{"compound": "Au at the Ru/TiN coincidence phase boundary, (0001) plane of Ru against the Ti-terminated (111) plane of TiN", "system": "A = 1.01 nm² per solute, coincidence lattice of 16:13 surface meshes, azimuthal rotation 13.9°, TiN strained by 0.3% and 0.3%", "method": "DFT (r2SCAN)", "remark": "not checked against measurements; an idealized interface, with no sites tried inside the TiN; the conductor would break within itself first", "free-surface segregation energy from a substitutional site in bulk Ru (negative if bound) (solute on the Ru fracture surface) [eV]": -1.62}
{"compound": "Nb-doped Σ13 (31-40)[0001] symmetric tilt grain boundary in hcp Ru", "system": "Γ = 1/0.83 atoms/nm²", "method": "DFT (r2SCAN)", "remark": "not checked against measurements; the host has moments that may be an artifact", "free-surface segregation energy from a substitutional site in bulk Ru (negative if bound) (solute at its most stable site on either fracture surface) [eV]": -0.74}